Simulation summary

compound & symmetry & system & theory & remark & result \\
\hline
NbNaS6 & Cc, no. 9 & - & r2SCAN meta-GGA & - & stiffness coefficient c44 11.6 GPa; stiffness coefficient c55 16.2 GPa; stiffness coefficient c66 11.2 GPa; stiffness coefficient c15 3.4 GPa; stiffness coefficient c25 -1.1 GPa; stiffness coefficient c35 -2.1 GPa \\
BiInBa2O & P2_1/m, no. 11 & - & r2SCAN+rVV10 & - & average on-site harmonic force constant for barium 68 N/m; average on-site harmonic force constant for indium 100 N/m; average on-site harmonic force constant for bismuth 67 N/m; average on-site harmonic force constant for oxygen 91 N/m \\
GaAuZn2Te4 & I-42m, no. 121 & - & r2SCAN+rVV10 and r2SCAN & - & frequency of the most intense IR-active phonon 202 1/cm; infrared intensity IIR of the strongest IR-active phonon 353 km/mol; summed IR intensity ΣI_IR 1074 km/mol; highest infrared-active longitudinal optical mode frequency 220 1/cm \\
AlAuS2 & R-3m, no. 166 & - & r2SCAN meta-GGA & - & one-dimensional rms displacement of Au atoms at 0 K 0.040 angstrom; one-dimensional rms displacement of Al atoms at 0 K 0.051 angstrom; one-dimensional rms displacement of S atoms at 0 K 0.046 angstrom \\
GaCuTeS & Cc, no. 9 & free carriers (electrons) & r2SCAN with spin–orbit coupling & - & (S²σ/τ)_max at T = 300 K 7.8 ×10¹⁰ W/(m K² s); (S²σ/τ)_max at T = 600 K 28 ×10¹⁰ W/(m K² s); (S²σ/τ)_max at T = 900 K 50 ×10¹⁰ W/(m K² s) \\
Mg2CaAs2 & P-3m1, no. 164 & 2p3/2 core orbital of magnesium & HSE06 hybrid DFT & - & core-level-to-VBM binding energy difference 49.57 eV \\
Nb3Sr2CsO10 & P4/mmm, no. 123 & - & r2SCAN meta-GGA & has imaginary modes & optical permittivity ε_opt 4.28; refractive index 2.07; refractive index anisotropy (Δn) 0.137; reflectance R (hν < Eg) 0.121; high-frequency polarizability α∞ 29.9 Å³ per formula unit; highest infrared-active longitudinal optical mode frequency 940 1/cm \\
AlZnAsS & R3m, no. 160 & - & r2SCAN meta-GGA & - & phonon free energy at 50 K 42 meV per atom; phonon free energy at 100 K 39 meV per atom; phonon free energy at 200 K 23 meV per atom; phonon free energy at 298 K -1 meV per atom; phonon free energy at 600 K -118 meV per atom; phonon free energy at 1000 K -331 meV per atom \\
Li2BeSiO4 & C2221 & holes & r2SCAN with spin–orbit coupling & - & Seebeck coefficient S at T = 900 K and doping concentration 1e+18 cm⁻³ 832 μV K⁻¹; Seebeck coefficient S at T = 900 K and doping concentration 1e+19 cm⁻³ 634 μV K⁻¹; Seebeck coefficient S at T = 900 K and doping concentration 1e+20 cm⁻³ 437 μV K⁻¹; Seebeck coefficient S at T = 900 K and doping concentration 1e+21 cm⁻³ 247 μV K⁻¹ \\
PdMn2Cs4F12 & I4_1/amd, no. 141 & - & HSE06 hybrid DFT & - & optical permittivity ε_opt 2.40; refractive index 1.55; refractive index anisotropy (Δn) 0.027; reflectance R (hν < Eg) 0.046; high-frequency polarizability α∞ 26.7 Å³ per formula unit \\
chalcopyrite SnBeAs2 & - & at 300 K & r2SCAN meta-GGA & - & a-axis lattice thermal conductivity 27 W m⁻¹ K⁻¹; κ_lat (b axis) 27 W m⁻¹ K⁻¹; lattice part of the thermal conductivity along c 24 W m⁻¹ K⁻¹ \\
MoHoB4 & Pbam, no. 55 & at 600 K & r2SCAN meta-GGA & - & 50% thermal conductivity accumulation frequency at 100 nm grain size 103 1/cm; 90% thermal conductivity accumulation frequency at 100 nm grain size 438 1/cm \\
AlPSeS3 & P1, no. 1 & at 300 K & r2SCAN meta-GGA & - & frequency at which the normalised accumulated lattice thermal conductivity reaches 50% 49 1/cm; frequency at which the normalised accumulated lattice thermal conductivity reaches 90% 122 1/cm \\
GaInNiF6 & P312, no. 149 & - & r2SCAN+U and HSE06 & - & stiffness coefficient c11 85.5 GPa; stiffness coefficient c12 44.9 GPa; stiffness coefficient c13 27.5 GPa; stiffness coefficient c33 47.0 GPa; stiffness coefficient c44 10.2 GPa; stiffness coefficient c15 3.6 GPa \\
Zr6Ba2O13 & C2/m, no. 12 & - & r2SCAN meta-GGA & has imaginary modes; may be too low, without LO-TO splitting & phonon cut-off frequency ν_max 754 1/cm \\
WTaRbO6 & Ima2, no. 46 & - & r2SCAN meta-GGA & - & phonon free energy at 50 K 64 meV per atom; phonon free energy at 100 K 61 meV per atom; phonon free energy at 200 K 47 meV per atom; phonon free energy at 298 K 26 meV per atom; phonon free energy at 600 K -75 meV per atom; phonon free energy at 1000 K -264 meV per atom \\